gaseous OsH⁻, triplet, anion of: osmium monohydride by ωB97X-D3(BJ) (remark: a ground state's spin is unsure) -> distance between Os and H 1.606 Å
gaseous OsH⁺, quintet, cation of: osmium monohydride by ωB97X-D3(BJ) -> distance between Os and H 1.590 Å